First-principles data

[optB88-vdW//rev-vdW-DF2] reaction Mo(C6H6)* → Mo* + C6H6* on Mo(110) precovered with 4.5 CN per nm², 1.12 nm² surface supercell (remark: this method puts whole depositions too far uphill; the layer rearranges into a higher form than its reference, and a lower one may exist): reaction energy (each species adsorbed separately) = 0.54 eV
[PBE0-D3(BJ)] gaseous AlMeCl2(NH3): Al-C distance (centre to ligand) = 1.943 Å, Al-Cl distance (centre to ligand) = 2.137 Å, Al-N distance (centre to ligand) = 2.021 Å, intrinsic atomic orbital charge on the central Al = 1.03 e, Bader charge on the central Al = 2.40 e
[optB88-vdW//PBE0-D3(BJ)] gas-phase reaction Al(C2H5)2Cp → Al(C2H5)(CH2)Cp + CH3 (remark: not checked against measurements): reaction enthalpy at 298 K = 333.3 kJ/mol
[PBEsol ΔSCF on r²SCAN+rVV10 geometries] bare Si(100) p(2×2) surface with tilted dimers, surface Si atom (bonded to 3 Si, and to Cl of the adsorbate; 0.3 Å below the adsorbate-free surface's top heavy atom; one of 2 alike) beside reacted WOCl4 (split into Cl2OW (on Si) and 2 × Cl (on Si)), adsorbate coverage of 0.85 per nm² (remark: its lab check passed, but had no case like this; other products may be lower): core-level Si 2p3/2 binding energy (from the vacuum level of the adsorbate-free surface, calibrated to one measured line) = 105.14 eV, core-level Si 2p3/2 binding-energy shift (relative to the substrate's own line) = 0.80 eV
[r²SCAN+rVV10] adsorbed SnF4 on hydroxylated alpha-Al2O3(0001), 15.3 bridging OH/nm², adsorbed as the whole molecule, 0.73 per square nanometre (remark: at best metastable, as a reacted form is lower in r2SCAN+rVV10; a bond of the surface opens): deformation energy of the surface = 1.90 eV, deformation energy of the adsorbate = 1.97 eV, interaction energy of the deformed adsorbate and surface = -6.18 eV, nonlocal dispersion term of the adsorption energy = -0.34 eV, zero-point energy change on adsorption = 0.04 eV, highest harmonic wavenumber of the adsorbate = 625 cm-1
[transition-state theory on ωB97M-V//r²SCAN+rVV10] methylated amorphous SiO2 as a model for SiOCH, with 2.8 Si–CH3 nm⁻² and 1.4 OH nm⁻², reaction APTES → C9H22NO3Si* + H* (by N-H scission, opening one of the surface's Si-O bonds; APTES = (3-aminopropyl)triethoxysilane), lateral cell area 1.45 nm², under 10 Pa of gas (remark: r2SCAN+rVV10 missed its lab check on sticking probabilities; one patch of a glass that a learned potential made; the slab may have a lower form; with estimated vibrations): log10 of the rate constant of the reaction from the adsorbed state in s⁻¹ (250 °C) = -1.3
[r2SCAN] monoclinic (P21/c) ZrO2 with Mg on 3.12% of the cation sites and compensating vacancies on 1.56% of the O sites, clamped to the polar phase's (001) plane at -2% biaxial strain, in its own lowest orientation, one quasi-random Zr31MgO63 cell (remark: not checked against measurements): mean static permittivity (at fixed strain) = 18.7, static permittivity normal to the film (at fixed strain, with its long axis along the film's normal and its twofold axis in the film's plane) = 16.1, mean optical permittivity = 4.80, lowest principal static permittivity (at fixed strain) = 15.9, middle principal static permittivity (at fixed strain) = 19.8, highest principal static permittivity (at fixed strain) = 20.3
[RPBE ΔSCF on r²SCAN+rVV10 geometries] bare C54-TiSi2(001), Ga atom (in C2H6Ga; bonded to 2 C, and to 2 Si and 2 Ti of the surface) of reacted GaMe3 (split into C2H6Ga (on Si and Ti) and CH3 (on Si and Ti)), coverage 0.64 per nm² (remark: not checked against measurements; the thin slab distorts; the surface is metastable, as it has a lower form; other products may be lower): core-level Ga 2p3/2 binding-energy shift (relative to Ga bonded to 3 C in gaseous GaMe3, after adding the adsorbate-free surface's work function) = -2.70 eV
[r²SCAN-D4//PBE0-D3(BJ)] gas-phase reaction GeMe2(OMe)2 → GeMe(OMe)2 + Me: bond dissociation enthalpy at 298 K = 308.6 kJ/mol
[PBE0-D3(BJ)//ωB97X-D3(BJ)] gas-phase electron-impact dissociative ionization Al(allyl) + e⁻ → allyl⁺ + Al + 2e⁻ (remark: not checked against measurements): thermochemical threshold energy at 0 K = 10.81 eV
[DD-RSH-CAM] zinc-blende GeSi (F-43m), In on Ge's site (remark: a further charge may be stable; this method missed its lab check): highest stable charge = 0.00 e, lowest stable charge = -1 e
[HSE06 ΔSCF on r²SCAN geometries] amorphous In-Ga oxide (In:Ga = 1:2), In atom (with a share of the trapped electrons; neighbours O at 2.02, 2.12 and 2.19 Å; nearest metal Ga at 2.54 Å; 2.08 Å from the defect) at an O vacancy (charge 0; the missing O was bonded to 1 In and 2 Ga; nearest metals Ga at 1.4 Å, Ga at 2.0 Å, In at 2.1 Å, Ga at 3.4 Å and Ga at 3.4 Å) (remark: not checked against measurements; a learned potential made the glass): core-level In 3d binding-energy shift (relative to its element's mean in the defect-free film) = -0.32 eV
[CCSD(T)//ωB97X-D3(BJ)] the gas-phase addition MoO2Br2 + SiH4 → Mo(SiH3O)(OH)Br2 (remark: not checked against measurements): reaction enthalpy at 298 K = -43.0 kJ/mol
[PBEsol] fcc Cu, interstitial O (O_i) diffusion, path: the lowest for long-range travel (remark: this method missed its lab check): migration barrier at a hydrostatic volume change of -1.5% = 0.617 eV, migration barrier at a hydrostatic volume change of +1.5% = 0.564 eV, migration barrier at -2% biaxial strain in the (111) plane in the most favourable orientation = 0.541 eV, migration barrier at +2% biaxial strain in the (111) plane in the most favourable orientation = 0.363 eV, migration barrier at -1% strain under uniaxial stress along [100] in the most favourable orientation = 0.591 eV, migration barrier at +1% strain under uniaxial stress along [100] in the most favourable orientation = 0.585 eV
[RPBE ΔSCF on r²SCAN+rVV10 geometries] clean NiAl(110), C atom (in C3NiO3; bonded to O and Ni, and to Ni of the surface; one of 2 alike) of reacted Ni(CO)4 (split into C3NiO3 (on Al and Ni) and CO (on Ni)), adsorbate coverage of 1.08 per nm² (remark: not checked against measurements; other products may be lower): core-level C 1s binding-energy shift (relative to C bonded to O and Ni in gaseous Ni(CO)4, after adding the adsorbate-free surface's work function) = -3.33 eV
[r²SCAN+rVV10] one Sr atom on free-standing graphene with a divacancy whose 4 rim atoms are each terminated by one H, relaxed adsorption geometry (remark: this method missed its lab check): distance from the sheet's mid-plane = 2.18 Å